DFT results

crystal & case & theory & remark & result \\
\hline
(2×1) Si(100) with one fluorine atom chemisorbed on each atom of the surface dimers & etch step (*Si)2(*SiF)Si• + Br2(g) → (*Si)2(*SiF)SiBr + Br(g) (the dangling bond taking Br from Br2), 1.18 nm² surface cell & HSE06-D3(BJ)//r2SCAN+rVV10 & not checked against measurements; other bonds change too & desorption energy of the gas-phase product 1.73 eV \\
α-cristobalite SiO$_2$(101) with 4.9 Q3 silanols per nm² & etch step (*NH)(*O)2SiF + HF(g) + HF(g) → (*O)2SiF2···*NH2 + HF(g) (HF adding across the Si-N back bond, with a second HF as the proton's relay; NH in place of one of the site's O neighbours), 1.63 nm² surface cell & r2SCAN+rVV10 & not checked against measurements; a better way to the gas may need less & E$_{des}$ of the gaseous product 0.53 eV \\
chlorine-covered silicon (001) 2×1 surface & reaction SiH4(g) + Cl* → SiH3* + HCl(g) (exchange with a surface group; the two bonds swap partners) at a surface Ge atom next to Ge, 2.36 nm² surface cell & rev-vdW-DF2//r2SCAN+rVV10 & not checked against measurements; includes a rearrangement after desorption; other bonds change too & product desorption energy -0.15 eV \\
amorphous HfO$_2$ with 6.7×10¹⁴ F atoms/cm² & etch step *HfF5 + *O + HF(g) + H2O(g) → *HfF5-F + *O-H + H2O(g) (HF splitting its H-F bond over HfF5 and O, with H2O as the proton's relay), at a site where one Hf atom starts bonded to F at 1.89, F at 2.06, F at 2.09, F at 2.15, F at 2.16, O at 1.96 Å, 1.19 nm² cell & r2SCAN+rVV10 & not checked against measurements; a better way to the gas may need less; one patch of a glass that a learned potential made; one site of one small amorphous model; the surface is metastable, as it has a lower form & E$_{des}$ of the gaseous product 1.00 eV \\